| formula | space group | theory | result |
|---|---|---|---|
| triclinic C22H25NO5S | #1 | r2SCAN+rVV10 | occupation n_2p per C atom 2.7; centre of gravity of the occupied C 2p states with respect to the top of the valence band -4.64 eV; occupation n_1s per H atom 0.7; centre of gravity of the occupied H 1s states with respect to the top of the valence band -5.12 eV; occupation n_2p per O atom 4.5; centre of gravity of the occupied O 2p states with respect to the top of the valence band -3.70 eV |
| tetragonal La2RhZn7 | #115 | r2SCAN | occupation n_5d per La atom 2.7; centroid of the occupied La 5d PDOS (E_F = 0) -2.04 eV; occupation n_4f per La atom 0.2; centroid of the occupied La 4f PDOS (E_F = 0) -1.45 eV; occupation n_4d per Rh atom 8.7; centroid of the occupied Rh 4d PDOS (E_F = 0) -2.11 eV |